At the r2SCAN on HSE06 geometries level, the copper interstitial in monoclinic HfO2 (charge 0, spin 1/2, about C1 symmetry, nucleus: Hf with 7 O at 2.08 to 2.26 Å and 1 Cu at 2.70 Å, 2.7 Å from the atom with the most spin) (remark: this charge is never the stable one) shows a net unpaired spin inside the atomic Voronoi polyhedron of 0.100 electrons.
According to LAK ΔSCF on r2SCAN geometries, a Ga atom (neighbours O at 1.82, 1.83, 1.87 and 1.89 Å; nearest metal Ga at 2.97 Å) in InGaZnO4 in the amorphous state (defect-free, quenched sample 4) (remark: not checked against measurements; a learned potential made the glass) has a Ga 2p chemical shift in binding energy, referenced to the average of all Ga sites in the defect-free film of -0.09 eV.
At the transition-state theory with Eckart tunneling on r2SCAN-D4//ωB97X-D3(BJ) level, the gas-phase reaction Hf(CH3)2Cp2 + C6H5OH → Hf(OC6H5)(CH3)2Cp + CpH (second reactant: a molecular model of a phenolic hydroxyl; surface modeled: an oxidised carbon mask, or a resist) (remark: not checked against measurements; part of the path wasn't followed, so the barrier may be higher) shows a log10 of the high-pressure-limit rate constant (cm³ molecule⁻¹ s⁻¹) at 100 °C of -23.6, a log10 of the high-pressure-limit rate constant (cm³ molecule⁻¹ s⁻¹) at 200 °C of -22.0, a log10 of the high-pressure-limit rate constant (cm³ molecule⁻¹ s⁻¹) at 300 °C of -21.0 and a log10 of the high-pressure-limit rate constant (cm³ molecule⁻¹ s⁻¹) at 400 °C of -20.3.
According to scalar-relativistic CCSD(T), an isolated system of one neutral selenium atom and one neutral strontium atom (lowest electronic state found, relative to the separate atoms) (remark: not checked against measurements; less sure, as one determinant describes the pair poorly) has an interaction energy ΔE_int at 1.4 Å of 36.04 eV.
According to HSE06, an adatom of O on free-standing monolayer GeSe (puckered) (remark: one charge is never the lowest in HSE06 (negative U); an unsure charge correction; such values missed their lab check) has a (-/2-) CTL above the VBM of 1.19 eV, a (-/2-) CTL below the CBM of 0.71 eV and a (-1/-2) transition level referenced to vacuum of -3.92 eV.
According to rev-vdW-DF2//r2SCAN+rVV10, the reaction O-H* + Hf(NMe2)4 → O-Hf(NMe2)3* + HNMe2 (Hf(NMe2)4 = tetrakis(dimethylamido)hafnium) at a full inhibitor layer of trimethoxy(propyl)silane (bound by Si(nPr)(OMe)3 + H* → SiC5H13O2* + CH4O; 1.6 per nm²), less one molecule per cell, on OH-terminated amorphous Ta2O5 (4.7 OH nm⁻²) (1.27 nm² cell) (remark: not checked against measurements; a higher saddle may lie on the way; an unconfirmed saddle; one patch of a glass that a learned potential made; the slab has a lower form) has a ΔE‡ relative to the separated reactants of -1.17 eV.
At the TASK on r2SCAN geometries level, heavily doped β-Ga2O3 (C2/m) in which Mo occupies 2.5% of the Ga positions (N_Mo = 9.5×10²⁰ cm⁻³) (periodic array of neutral dopants, site beside 6 O, at the undoped r2SCAN lattice, no spin-orbit coupling) (remark: not checked against measurements; other states lie between the host-like edges) shows a theoretical gap between occupied and unoccupied bands of the doped supercell at the sampled k-points of 1.266 eV.
According to HISS + one-dimensional multiphonon theory with HSE06 coupling, a pair made of a gallium substitutional on silicon and a silicon monovacancy in zincblende Si0.5Ge0.5 (an ordered alloy, net spin 0 μB at charge -1 and 1 μB at charge -2) (remark: the same atoms are lower as another defect; the spin is unsure; a lower electronic state was found; the pair isn't bound at some charges; from an extrapolated curve; other routes probably dominate; such values missed their lab check badly, and real capture can be far faster) has an electron-capture cross section of the -1 charge state at 300 K, direct multiphonon process of 1.6e-19 cm².
According to PBE0-D3(BJ) on r2SCAN+rVV10 geometries, the reaction Si-CH3 + H2O → Si-OH + CH4 of one molecule with one Si-CH3 bond in amorphous organosilicate dielectric (SiCOH) containing one -CH3 group per silicon atom (simulated as Si22C22O33H66) (at one 1.84 Å bond picked as typical, with the attacked Si bonded to 3 O and 1 C, and the leaving C to 3 H and 1 Si at angles of 111°, 111° and 111° to the bond) (remark: the same calculation in r2SCAN+rVV10 missed its lab check on reaction energies; the glass is a bond-switching model) has a ΔE_rxn (vs. free molecule + empty glass, by-product removed to the gas phase, negative = favourable) of -1.10 eV.
According to one-shot HSE06 on r2SCAN+rVV10 orbitals and geometries, an M-phase (P21/c) ZrO2 (111) film with 2 layers of metal ions and vacuum on both sides (with 4 × (O replaced by 2 F) on each face per 49 Å² cell) (remark: not checked against measurements; the k-mesh can miss a band edge) has a two-surface average ionization energy (IE) of 10.96 eV, a depth of the conduction band minimum below the vacuum level, averaged over both faces of 4.72 eV and a theoretical band-gap energy (counting any surface states) of 6.24 eV.
According to r²SCAN, a Ga atom (bonded to 4 O; 2.82 Å from the defect) at an O vacancy holding two H (charge +2; as one H on metal and a hydroxyl; the missing O was bonded to 3 Ga; nearest metals Ga at 1.6 Å, Ga at 2.0 Å, Ga at 2.7 Å, Ga at 3.4 Å and Ga at 3.4 Å) in amorphous Ga-Zn mixed oxide with a molar Ga-to-Zn ratio of 2:1 (remark: such values missed their lab check; a learned potential made the glass; includes a lasting rearrangement of the glass; the sign means little, as η is near 1) has a nuclear quadrupole coupling constant C_Q of ⁷¹Ga of 26.8 MHz and a quadrupolar asymmetry parameter ηQ of 0.91.
According to r²SCAN, O_i migration in Al3Ti (space group I4/mmm) (at the highest saddle for diffusion in three dimensions, O next to 2 Al) has a nearest O–Al separation of 1.73 Å, a distance between the O atom and the closest Al site of the perfect lattice of 1.35 Å and an O hop length of 1.76 Å.
According to RPBE//r2SCAN+rVV10, the reaction AlCH3(g) → AlCH3* (adsorption of a growth species) on clean AlN(0001)-2×2 with Al adatoms (1.00 nm² cell) (remark: not checked against measurements) has an adsorption energy Ead (more negative means stronger binding) of -2.43 eV.
At the ωB97M-V//ωB97X-D3(BJ) level, ion-pair production in the gas phase (e + Co(CO)(NO)(PF3) → Co(CO)(PF3)⁺ + NO⁻ + e) (remark: not checked against measurements; spin-contaminated) shows a minimum energy thermochemically required for the reaction at 0 K of 8.15 eV.
According to optB88-vdW//r2SCAN+rVV10, the reaction Hf(MeCp)2Me2 → Hf(MeCp)2Me* + Me* (Hf(MeCp)2Me2 = dimethylbis(methylcyclopentadienyl)hafnium) on clean Pt(111) surface (1.07 nm² cell) (remark: r2SCAN+rVV10 missed its lab check on barriers; a lower, reacted state exists; its electronic state is in doubt) has an activation barrier from the adsorbed state of 0.38 eV.
At the HSE06 on r2SCAN geometries level, c-Ge (Fd-3m) at a substitutional Si doping level of 8.1×10²⁰ cm⁻³ (atomic fraction 1.85%) (periodic array of neutral dopants, at the undoped r2SCAN lattice, no spin-orbit coupling, conduction band edge taken at L) (remark: not checked against measurements; the band edge that is followed isn't the host's outermost in this method) shows a theoretical bandgap of the undoped material of 0.752 eV.
At the rev-vdW-DF2 on r2SCAN+rVV10 geometries level, one H2O molecule in organosilicate glass (SiCOH) with CH2 as a quarter of its bridges (modelled as Si32C16O48H32) (remark: not checked against measurements; the glass is a bond-switching model) shows an overall permeation barrier along the optimal minimum-energy path (MEP) through the glass, referenced to the isolated gas species (5-cell median) of 0.18 eV and a median diffusion barrier over 5 cells (highest point on the lowest-barrier path through the glass, relative to the lowest-energy site) of 0.61 eV.
At the harmonic transition-state theory on RPBE//rev-vdW-DF2 level, transfer of the cyclic CCHCHCHCHCH ligand from adsorbed Mo(cyclo[CCHCHCHCHCH])(C6H6) to the Mo(110) surface, giving Mo(C6H6)* and cyclo[CCHCHCHCHCH]* (remark: the barrier may be too low, as DFT didn't follow the whole path; the barrier may be far too high, as the path may not begin at the reactant's lowest pose) shows a 200 °C forward rate constant, log10(k/s⁻¹) of 8.3, a 300 °C forward rate constant, log10(k/s⁻¹) of 9.3, a 400 °C forward rate constant, log10(k/s⁻¹) of 9.9 and a log10 of the reverse rate constant in s⁻¹ at 300 °C, per site at unit coverages of 12.0.
At the r2SCAN with spin–orbit coupling + Boltzmann transport with a constant mean free path level, CaPtSi (space group P21/c) (r2SCAN structure, axes b < a < c) (remark: not checked against measurements) shows an orbital contribution to the transverse MR ratio (3-axis avg., B·λ = 100 T·nm) of 1.4 %, an orbital contribution to the transverse MR ratio (3-axis avg., B·λ = 1000 T·nm) of 59 %, a three-axis-averaged longitudinal orbital magnetoresistance at Bλ = 100 T·nm of 0.47 % and a three-axis-averaged longitudinal orbital magnetoresistance at Bλ = 1000 T·nm of 12 %.
According to r2SCAN + Boltzmann transport with a constant mean free path, NaPt3B (space group P6/mmm) (r2SCAN structure) (remark: not checked against measurements) has an orbital contribution to the transverse MR ratio (3-axis avg., B·λ = 100 T·nm) of 1.5 %, an orbital contribution to the transverse MR ratio (3-axis avg., B·λ = 1000 T·nm) of 44 %, a three-axis-averaged longitudinal orbital magnetoresistance at Bλ = 100 T·nm of 0.33 % and a three-axis-averaged longitudinal orbital magnetoresistance at Bλ = 1000 T·nm of 5.4 %.
At the r2SCAN+rVV10 level, one H2 molecule in amorphous SiO_x network with stoichiometry x = 1.5 (represented by Si44O66) (at one cell's bottleneck, in a ring of 8 Si and 6 O atoms, centred 2.05 Å from the nearest atom of the undisturbed glass, closest contact H to O 2.05 Å, at the transition state) (remark: the glass is a bond-switching model) shows a sum of the net Bader charges of the molecule's atoms of -0.01 e, a bond distance within the molecule of 0.740 Å, a greatest distance moved by any atom of the glass of 0.37 Å and a glass strain energy of 0.18 eV.
According to transition-state theory on rev-vdW-DF2//r2SCAN+rVV10, the reaction MoO2Cl2 → MoO2Cl* + Cl* at a full inhibitor layer of aniline (bound by aniline → C6H6N* + ½ H2; 2.0 per nm²), less one molecule per cell, on bare W(110) (1.48 nm² cell, gas at 10 Pa) (remark: not checked against measurements; an unconfirmed saddle; the product can fall back, so it assumes a further step that takes 1 s; with estimated vibrations) has a log10 of the site-normalised net rate (s⁻¹) at 250 °C, parallel reactions not considered of 3.8, a log10 of the site-normalised net rate (s⁻¹) at 400 °C, parallel reactions not considered of 3.1 and a log10 of the site-normalised net rate (s⁻¹) at 550 °C, parallel reactions not considered of 2.5.
At the PBEsol level, the step along [010] on the (100) surface of Cu (space group Fm-3m) (unreconstructed, one layer high, from the vicinal (301) surface with terraces 5.3 Å wide) (remark: the same calculation in r2SCAN+rVV10 missed its lab check) shows an energy to form one repeat length of step edge of 322 meV and an E_step per unit length of 90.1 meV/Å.
According to rev-vdW-DF2, CH3CH2CH3 adsorbed on the Al/Ni termination of NiAl(110) (remark: this method missed its lab check on binding energies) has a harmonic Gibbs free energy of adsorption at 10 Pa and 200 °C of 0.78 eV, a harmonic Gibbs free energy of adsorption at 10 Pa and 300 °C of 0.99 eV and a harmonic Gibbs free energy of adsorption at 10 Pa and 400 °C of 1.20 eV.
According to r2SCAN with HSE06 band edges + a hydrogenic model with r2SCAN's band mass, the lithium interstitial in cubic ZnSe (remark: a lower state may be missing; the host's gap may be too narrow) has a (+/0) CTL above the VBM of 2.40 eV and a (+/0) CTL below the CBM of 0.02 eV. As measured, ZnSe (F-43m) has a defect level below the conduction band of 26 meV (for Li, interstitial donor) and a defect level below the conduction band of 21 meV, or 0.021 eV (for Li, donor, interstitial).
At the r2SCAN + T-matrix and Boltzmann transport level, Te on Ge's site in diamond-cubic Ge (space group Fd-3m) (charge +2, no free-carrier scattering) (remark: this method missed its lab check on dopants that give free carriers) shows a phonon thermal conductivity at 300 K and a defect density of 1 × 10¹⁷ cm⁻³ of 60.3 W m⁻¹ K⁻¹, a phonon heat conductivity for 1 × 10¹⁸ defects per cubic centimetre at 300 K of 60.0 W m⁻¹ K⁻¹, a κ_lat(300 K) at a defect concentration of 1×10¹⁹ cm⁻³ of 57.2 W m⁻¹ K⁻¹, a phonon thermal conductivity at 300 K and a defect density of 1 × 10²⁰ cm⁻³ of 43.5 W m⁻¹ K⁻¹ and a phononic thermal conductivity at 300 K with 1 × 10²¹ defects per cubic centimetre of 21.3 W m⁻¹ K⁻¹.
According to r2SCAN+rVV10, AlMe2Cl adsorbed on bare Si(111), with adatoms and rest atoms (2×2) (coverage 0.65 per nm², intact) (remark: partly dissociated, with a bond stretched by over 18%; at best metastable, as a reacted form is lower in r2SCAN+rVV10) has a d_min(Al_ads-Si_surf) of 2.54 Å, a d_min(Cl_ads-Si_surf) of 2.25 Å, a largest change in Al-Cl bond length on adsorption of 0.440 Å and a largest change in Al-C bond length on adsorption of 0.018 Å.
According to r²SCAN, wurtzite AlN co-doped with Mg (25% of cation sites) and Zr (25% of cation sites) (stress-free, one quasi-random Al24Mg12Zr12N48 cell, uniform polarization reversal through the layered hexagonal structure) (remark: not checked against measurements) has a transition-state energy for polarization switching, relative to the initial polar state of 54.5 meV per formula unit, an energy difference between the reversed and initial states at fixed dopant positions of -2.3 meV per formula unit and a c-axis spontaneous polarization, half the polarization change on switching of 100.4 μC/cm².
At the HSE06 ΔSCF on r2SCAN geometries level, a lanthanum–oxygen divacancy in rhombohedral perovskite AlLaO3 (charge -1, atom: Al with 6 O at 1.86 to 1.95 Å, 3.2 Å from the defect) (remark: such values missed their lab check, which had only other elements) shows an Al 2p XPS chemical shift relative to the defect-free host of -0.14 eV.
According to RPBE//rev-vdW-DF2, the reaction CH2C(C)C(CH3)CO* + O* → CHC(C)C(CH3)CO* + OH* on Ru(10-15) (remark: not checked against measurements) has a ΔrE for separately adsorbed species of 0.26 eV.
According to r²SCAN, a pair made of a copper substitutional on zinc and a zinc interstitial in wurtzite ZnO (charge +1, atom: Zn with 4 O at 1.90 to 2.24 Å, 1 Cu at 2.27 Å and 2 Zn at 2.65 Å, part of the defect) has a Zn Bader charge q (ground state) of 1.16 e and a change in Zn Bader charge relative to the perfect crystal of -0.11 e.
According to HSE06 on r2SCAN+rVV10 geometries, Ti-substituted Pbca Hf0.5Zr0.5O2 (antipolar orthorhombic), Ti/(all cations) = 6.25% (clamped to the polar phase's (111) plane at +3% biaxial strain, in its own lowest orientation, one quasi-random Hf15Zr15Ti2O64 cell) (remark: not checked against measurements) has a theoretical band-gap energy (counting any defect levels) of 4.47 eV.